DFT results

CsBaI3 (P4/nmm)
functional: r2SCAN+rVV10
remark: without LO-TO splitting
highest phonon wavenumber at q = 0 (without LO–TO splitting): 103 1/cm

Nb2N3 (P-4m2)
functional: DFT-r2SCAN
minimum plasma energy over polarizations: 2.14 eV
α_sol (flat surface): 60 %
light transmittance τ_v of a layer of thickness 200 nm under daylight illumination: 0.0 %

LaNi5H6 (P3m1)
functional: DFT-r2SCAN
mean atomic volume: 8.6 Å³ per atom

cubic Pb2ScTaO6 (Fm-3m)
functional: r2SCAN+rVV10
crystallographic density D_x: 9.18 g/cc
decomposition energy ΔE_d (compound minus competing phases): 23 meV/atom
cohesion energy: 6.22 eV/atom

SrCu2O2 (I4_1/amd)
functional: DFT-r2SCAN
E_form: -1.52 eV/atom

Lu2BiSbS6 (R3)
functional: r2SCAN+D4
crystallographic density D_x: 5.77 g/cc

BaSrTi2O6 (R3m)
functional: r2SCAN+rVV10
orientation-averaged dn/dp: 12.08 10⁻³ per GPa
stress-optical constant C_max: 73.19 per TPa
maximum M_2 (longitudinal acoustic mode): 27.21 10⁻¹⁵ s³/kg
largest Brillouin scattering figure of merit n⁷p²/ρv: 1405 10⁻⁹ m² s/kg

KBSe2 (Fddd), element: K
functional: a learned potential, harmonic, on a structure that the potential relaxed and DFT didn't
wavenumber of the lowest-lying q = 0 optical phonon computed with an ML potential (negative for an unstable mode): 29 1/cm
highest Γ-point phonon frequency without LO-TO splitting (machine-learning potential): 729 1/cm
phonon ω_min over cell-doubling q (ML potential, < 0 if imaginary): 18 1/cm
most negative phonon frequency (MLIP, 0 if no imaginary modes): 0 1/cm
upper limit of the phonon spectrum predicted by an ML potential: 737 1/cm
⟨ω_ph⟩ (ML potential): 237 1/cm

SrHgC4 (P6/mmm)
functional: r2SCAN+rVV10, for the best-conducting or the mean polarisation
lowest plasmon energy ħω_p (highest-conductivity or averaged polarization): 6.61 eV

LaZnSb2 (P4/nmm)
functional: r2SCAN+rVV10
magnetic moment: 0.00 Bohr magnetons per atom

NaMg3Tl3Pb (R-3m)
functional: DFT-r2SCAN
E_form: -0.09 eV/atom

Ti4AlSiC2 (P-6m2)
functional: DFT-r2SCAN
α_sol (flat surface): 47 %
quasi-static Q_LSPR (−ε_1/ε_2) at 532 nm: 0.00
reflectance R at λ = 532 nm: 45 %
light transmittance τ_v of a layer of thickness 10 nm under daylight illumination: 29 %
difference in reflectivity between polarization directions at a wavelength of 532 nm: 1 points

MgSi(PO4)2 (C2/m)
functional: DFT-r2SCAN
crystallographic density D_x: 3.36 g/cc
cohesion energy: 5.62 eV/atom

Ta2WH2 (I4/mmm)
functional: DFT-r2SCAN
crystallographic density D_x: 15.85 g/cc
cohesion energy: 5.85 eV/atom
Fermi-level density of states: 0.19 per eV per atom

CsBr3 (Pnma)
functional: r2SCAN+rVV10
magnetic moment: 0.00 Bohr magnetons per atom

BaSnH (Cmcm)
functional: DFT-r2SCAN
intraband plasma energy at the r2SCAN level: 3.07 eV
r2SCAN resistivity of a square wire of width 8 nm at room temperature: 46.6 μΩ-cm
ρ_ph(77 K) from Ziman's formula with r2SCAN: 14.89 μΩ-cm
temperature coefficient of the phonon-limited resistivity at room temperature: 0.35 % per K
Drude momentum relaxation time at room temperature calculated with r²SCAN: 7.9 fs
r2SCAN electrical resistivity anisotropy ratio (max/min): 5.16

LiCuO (F-43m)
functional: DFT-r2SCAN
magnetic moment: 0.00 Bohr magnetons per atom

Ta3Fe2OsSb3 (I-4m2), temperature: 300
functional: Boltzmann equation in PET-OMat, on a structure that the potential relaxed and DFT didn't
Tr(κ_L)/3 at room temperature (BTE, ML interatomic potential): 13.01 W/m·K
BTE-calculated κ_latt in the direction of easiest heat flow at room temperature (ML interatomic potential): 14.65 W/m·K
Boltzmann-transport lattice thermal conductivity κ_l along the poorest-conducting direction at room temperature from a machine-learned force field: 9.73 W/m·K
lattice thermal conductivity anisotropy ratio κ_max/κ_min at room temperature (BTE, machine-learned potential): 1.51
mean lattice contribution to the thermal conductivity at room temperature with all elements monoisotopic (Boltzmann equation, machine-learnt potential): 13.09 W/m·K
average phonon linewidth as a percentage of frequency at room temperature from a BTE calculation with a machine learning potential (MLP): 0.5 %

SnGe2O6 (P-31m)
functional: DFT-HSE06
mean atomic volume: 10.1 Å³ per atom

Rb2TeSe2 (Cmc2_1)
functional: r2SCAN+rVV10
E_form: -0.99 eV/atom

AcOsN2 (P4/mmm)
functional: phonons alone in r2SCAN, at 300 K
electron mean free path λ at room temperature (r2SCAN): 16.0 nm

SnSO4 (P2_1/m)
functional: DFT-r2SCAN
ε_inf: 3.34

HCl (P-6c2)
functional: r2SCAN+D4
crystallographic density D_x: 1.52 g/cc
decomposition energy ΔE_d (compound minus competing phases): 20 meV/atom
expt.: HCl (β, Fm-3m): density = 1.47 g/cm³ (107 K)

Mo2AlB2 (P4/mbm)
functional: DFT-r2SCAN
mean atomic volume: 10.8 Å³ per atom

Mo2IrB2 (P4/mbm)
functional: DFT-r2SCAN
α_sol (flat surface): 42 %
quasi-static Q_LSPR (−ε_1/ε_2) at 633 nm: 0.00
reflectance R at λ = 633 nm: 54 %
light transmittance τ_v of a layer of thickness 10 nm under daylight illumination: 15 %
difference in reflectivity between polarization directions at a wavelength of 633 nm: 12 points
avg. imaginary dielectric constant from band-to-band transitions (800–2500 nm): 41.9

PbGa2Br4 (Cmmm)
functional: DFT-r2SCAN
ε_elec from r2SCAN: 5.38

MnH3AsO6 (P6_3)
functional: r2SCAN+rVV10
crystallographic density D_x: 3.95 g/cc
decomposition energy ΔE_d (compound minus competing phases): 23 meV/atom
cohesion energy: 4.18 eV/atom

BiSeBr (Pmn2_1)
functional: r2SCAN+D4
magnetic moment: 0.00 Bohr magnetons per atom

Zr2Te4O11Br2 (P-1)
functional: r2SCAN+rVV10
crystallographic density D_x: 5.16 g/cc
decomposition energy ΔE_d (compound minus competing phases): -22 meV/atom
cohesion energy: 4.87 eV/atom

Ti2CuN (P6_3/mmc)
functional: DFT-r2SCAN
crystallographic density D_x: 5.81 g/cc
decomposition energy ΔE_d (compound minus competing phases): 111 meV/atom
cohesion energy: 5.50 eV/atom
Fermi-level density of states: 0.42 per eV per atom

Rb2WO4 (Fd-3m)
functional: DFT-r2SCAN
E_form: -2.31 eV/atom

NaNbOF4 (Cc)
functional: DFT-HSE06
calculated minimum direct energy gap: 6.20 eV